{"compound": "low-density a-InGaZnO4 (ρ = 5.53 g/cm³)", "system": "O atom (bonded to 1 In and 2 Ga; 2.86 Å from the defect) at interstitial H (charge +1; as a hydroxyl; nearest metals Ga at 2.4 Å, Ga at 2.5 Å, In at 2.7 Å, Ga at 2.8 Å and In at 3.5 Å)", "method": "LAK on r2SCAN geometries", "remark": "such values missed their lab check; a learned potential made the glass", "¹⁷O quadrupolar coupling constant C_Q [MHz]": 5.13}